Calculations on the W_Cu–Cl_Cu defect pair in Cu (Fm-3m) (108-site supercell, 4.92 Å apart, on lattice sites 5.05 Å apart, sharing 1 host neighbour) with r2SCAN meta-GGA yield a minimum Cl-Cu distance of 2.41 Å and an offset Δr(Cl) from the lattice site of 0.15 Å.